compound	space group	functional	result
Zr6ZnIn	Pm-3	r2SCAN	interband ε2 at 0.5 eV 118; interband ε2 at 0.75 eV 85; interband ε2 at 1 eV 56; interband ε2 at 1.25 eV 51; interband ε2 at 1.5 eV 33; interband ε2 at 2 eV 23
La2Ni3PtAs4	P-4m2	r2SCAN	interband ε2 at 3 eV 11; interband ε2 at 5 eV 8.4
Cu7GaSi2	I4/mmm	r2SCAN	interband ε2 at 3 eV 6.6; interband ε2 at 5 eV 7.1
Zr3Co2Rh	P4/mmm	r2SCAN	interband ε2 at 0.5 eV 63; interband ε2 at 0.75 eV 43; interband ε2 at 1 eV 27; interband ε2 at 1.25 eV 18; interband ε2 at 1.5 eV 17; interband ε2 at 2 eV 16
Ti2InS	R3m	r2SCAN	interband ε2 at 3 eV 13; interband ε2 at 5 eV 9.4
Hf2CBi2	R-3m	r2SCAN+rVV10	interband ε2 at 3 eV 10; interband ε2 at 5 eV 6.3
LiAcPt2In	I-4m2	r2SCAN	interband ε2 at 3 eV 12; interband ε2 at 5 eV 5.3
Sr2MgPt4In3	P-4m2	r2SCAN	interband ε2 at 0.5 eV 72; interband ε2 at 0.75 eV 57; interband ε2 at 1 eV 34; interband ε2 at 1.25 eV 24; interband ε2 at 1.5 eV 17; interband ε2 at 2 eV 12
ordered Sr0.5Ca0.5Sn3	R-3m	r2SCAN	interband ε2 at 3 eV 10; interband ε2 at 5 eV 5.3
Ca2PtGaO6	P21/c	r2SCAN	interband ε2 at 0.5 eV 7.6; interband ε2 at 0.75 eV 1.1; interband ε2 at 1 eV 0.13; interband ε2 at 1.25 eV 1.1; interband ε2 at 1.5 eV 1.3; interband ε2 at 2 eV 0.63
Co2IrSb6	P-31m	r2SCAN	interband ε2 at 3 eV 23; interband ε2 at 5 eV 8.1
Ca2Y3Te6	C2/m	r2SCAN+rVV10	interband ε2 at 3 eV 8.1; interband ε2 at 5 eV 9.0